crystal	space group	system	method	remark	result
orthorhombic Zr5Ti5Ge6	Amm2	neutral point defect V(Ti) (5-fold site), 32 atoms per supercell	DFT-PBEsol	-	electronic density of states near the Fermi level (within about 0.4 eV) 0.646 states/eV per atom
monoclinic PdAu	C2/m	-	DFT (r2SCAN)	-	electronic density of states near the Fermi level (within about 0.4 eV) 0.856 states/eV per atom
Zr2Ir2CoNiAl2	P-4m2	-	DFT-PBEsol	-	electronic density of states near the Fermi level (within about 0.4 eV) 0.568 states/eV per atom; spin polarization near the Fermi level 11.97 %; largest single-site spin moment (m_max) 1.049 μ_B
pyrite iridium(IV) oxide	-	point defect Ge(O), substitution level 1/32	hybrid DFT (HSE06)	-	electronic density of states near the Fermi level (within about 0.4 eV) 0.464 states/eV per atom
tetragonal NaAlSi	P4/nmm	neutral point defect Al(Si), 24 atoms per supercell	MS2	doubtful	electronic density of states near the Fermi level (within about 0.4 eV) 0.146 states/eV per atom
rhombohedral Sn4BiTe5	R-3m	neutral point defect V(Te) (site 1 of 3), 30 atoms per supercell	vdW-DF-cx	-	electronic density of states near the Fermi level (within about 0.4 eV) 0.292 states/eV per atom
tetragonal CaMg2Cu4	I4/mmm	neutral point defect Ca(Mg), 28 atoms per supercell	r2SCAN+D3(BJ)-ATM	-	electronic density of states near the Fermi level (within about 0.4 eV) 0.367 states/eV per atom
tetragonal Pd2AgSe4	I41/amd	-	DFT-PBEsol	-	electronic density of states near the Fermi level (within about 0.4 eV) 0.476 states/eV per atom
tetragonal Ti2IrCo2PtAl2	P-4m2	point defect Fe(Co) (site 2 of 2), 25% Fe doping	HISS	-	electronic density of states near the Fermi level (within about 0.4 eV) 0.217 states/eV per atom; spin polarization near the Fermi level 99.78 %; net μ_spin per cell 5 μ_B; largest single-site spin moment (m_max) 1.767 μ_B
NiCuTe	F-43m	neutral Te vacancy, 24-atom cell	hybrid DFT (HSE06)	-	electronic density of states near the Fermi level (within about 0.4 eV) 0.409 states/eV per atom
tetragonal ZrMn2B2	I4/mmm	neutral point defect B(i), 25 atoms per supercell	hybrid DFT (HSE06)	-	electronic density of states near the Fermi level (within about 0.4 eV) 0.347 states/eV per atom; spin polarization near the Fermi level -12.87 %; net μ_spin per cell 24.52 μ_B; largest single-site spin moment (m_max) 2.973 μ_B
EuFe4Al8	I4/mmm	neutral Al vacancy (10-fold site), 26-atom cell	DFT (r2SCAN)	-	electronic density of states near the Fermi level (within about 0.4 eV) 0.841 states/eV per atom; spin polarization near the Fermi level 21.99 %; net μ_spin per cell 30.67 μ_B; largest single-site spin moment (m_max) 6.667 μ_B